ZrO2 with the monoclinic P21/c structure, Bi acceptors on 12.5% of the cation sublattice, O-site vacancies (3.12%) providing charge compensation (0 GPa, Zr28Bi4O62 quasirandom supercell, single configuration) was studied in r2SCAN+rVV10 (remark: not checked against measurements; the monoclinic phase is strongly distorted), where its bulk modulus (Voigt–Reuss–Hill average) equals 158 GPa and its Hill average of the shear modulus, μH equals 76 GPa.